DFT results

We ran PET-MAD-S 1.6 (machine-learned potential) on GaAl6As7 (R3m) (+2.25% shear strain between [0001] and [1-100]) and found that its strain energy per atom is 1.248 meV/atom and its shear stress τ is 0.790 GPa.
When Ba3SrMo4O16 (P1) (+0.75% biaxial strain in the (010) plane) is calculated with PET-OMAD-S (machine-learned potential), the strain energy per atom is 0.537 meV/atom and the avg. in-plane stress (+ = tension) is 0.739 GPa.
When Si7C (P-43m, no. 215) (-1.6% biaxial strain in the (111) plane) is calculated with Tersoff (force field), the strain energy per atom is 6.858 meV/atom and the avg. in-plane stress (+ = tension) is -4.102 GPa.
When In3GaSe3S (P3m1, no. 156) (+4.5% shear strain between [1-100] and [0001]) is calculated with PET-OMAD-S+D3(BJ) (machine-learned potential), the strain energy per atom is 2.109 meV/atom and the shear stress τ is 0.540 GPa.
We ran MACE-MPA-0 (machine-learned potential) on Co3Ag (Imm2, no. 44) (+4.5% shear strain between [001] and [010]) and found that its strain energy per atom is 1.154 meV/atom and its shear stress τ is 0.750 GPa.
We ran PET-MAD-S 1.6+D3(BJ) (machine-learned potential) on LuYAl2O6 (R32, no. 155) (-1% biaxial strain in the (0001) plane) and found that its strain energy per atom is 3.344 meV/atom and its avg. in-plane stress (+ = tension) is -5.471 GPa.
We ran MACE-MPA-0+D3(BJ) (machine-learned potential) on Bi4S3Te3 (R3m, no. 160) (+0.5% biaxial strain in the (0001) plane) and found that its strain energy per atom is 0.306 meV/atom and its avg. in-plane stress (+ = tension) is 0.325 GPa.
We ran DFT-PBE on SiO2 (silica) (I-4, no. 82) (+1.5% biaxial strain in the (110) plane) and found that its strain energy per atom is 0.900 meV/atom and its avg. in-plane stress (+ = tension) is 0.901 GPa.
When CdZnGa4O8 (F-43m, no. 216) (-2.4% biaxial strain in the (110) plane) is calculated with SevenNet-l3i5 (machine-learned potential), the strain energy per atom is 11.04 meV/atom and the avg. in-plane stress (+ = tension) is -6.480 GPa.
When Mg5ZnO6 (C2/m, no. 12) (-1.5% biaxial strain in the (010) plane) is calculated with DFT-PBE, the strain energy per atom is 5.180 meV/atom and the avg. in-plane stress (+ = tension) is -5.546 GPa.
We ran PET-OMat-S (machine-learned potential) on MnIr3 (Cmcm, no. 63) (+2% biaxial strain in the (001) plane, other dimensions held) and found that its strain energy per atom is 12.91 meV/atom and its avg. in-plane stress (+ = tension) is 7.816 GPa.
When tetragonal spinel manganese(II,III) oxide (-1% biaxial strain in the (100) plane) is calculated with SevenNet-0 (machine-learned potential) (remark: not the ground state), the strain energy per atom is 1.386 meV/atom and the avg. in-plane stress (+ = tension) is -1.884 GPa.
We ran DFT (LDA) on Ga4TeSeS2 (P3m1) (+1.5% biaxial strain in the (0001) plane, other dimensions held) and found that its strain energy per atom is 4.166 meV/atom and its avg. in-plane stress (+ = tension) is 1.835 GPa.
When GaAlP2 (R3m) (+2.4% shear strain between [0001] and [1-100]) is calculated with PET-OMat-S (machine-learned potential), the strain energy per atom is 1.455 meV/atom and the shear stress τ is 0.907 GPa.
When Ga5AlP3As3 (Pmm2, no. 25) (+2% uniaxial strain along [001]) is calculated with GFN1-xTB (tight binding), the strain energy per atom is 1.796 meV/atom and the uniaxial stress (+ tensile, − compressive) is 1.284 GPa.
When PbCdSeTe (R3m, no. 160) (-0.8% uniaxial strain along [0001]) is calculated with PET-OMat-S (machine-learned potential), the strain energy per atom is 0.241 meV/atom and the uniaxial stress (+ tensile, − compressive) is -0.368 GPa.
We ran rigid-ion Morse (force field) on ZnSiO3 (zinc metasilicate) (R32, no. 155) (+2% biaxial strain in the (0001) plane) and found that its strain energy per atom is 10.14 meV/atom and its avg. in-plane stress (+ = tension) is 8.723 GPa.
We ran PET-MAD-S 1.6 (machine-learned potential) on TaWRu3Co3 (P4mm, no. 99) (-0.75% biaxial strain in the (001) plane) and found that its strain energy per atom is 1.797 meV/atom and its avg. in-plane stress (+ = tension) is -3.001 GPa.
When CdZnO2 (Cm) (+2.25% shear strain between [010] and [100]) is calculated with SevenNet-0 (machine-learned potential), the strain energy per atom is 0.542 meV/atom and the shear stress τ is 0.530 GPa.
When Hg2SSe (Cm, no. 8) (+2.4% biaxial strain in the (010) plane) is calculated with PET-OMAD-S (machine-learned potential), the strain energy per atom is 6.953 meV/atom and the avg. in-plane stress (+ = tension) is 1.707 GPa.
We ran PBE+D3(BJ) on VPtTe4 (P2/m, no. 10) (-3% biaxial strain in the (001) plane, other dimensions held) (remark: doubtful) and found that its strain energy per atom is 18.91 meV/atom.
We ran rev-vdW-DF2 on CdGeSb2Se5 (P3m1, no. 156) (-1% biaxial strain in the (0001) plane) and found that its strain energy per atom is 1.611 meV/atom and its avg. in-plane stress (+ = tension) is -0.949 GPa.
We ran SevenNet-l3i5 (machine-learned potential) on Ga3AlO6 (R3, no. 146) (+3.6% uniaxial strain along [11-20], other dimensions held) and found that its strain energy per atom is 13.64 meV/atom and its uniaxial stress (+ tensile, − compressive) is 12.01 GPa.
When TiCoNiSi6 (I4mm) (+4.5% uniaxial strain along [100], other dimensions held) is calculated with DFT-PBE, the strain energy per atom is 17.57 meV/atom and the uniaxial stress (+ tensile, − compressive) is 8.981 GPa.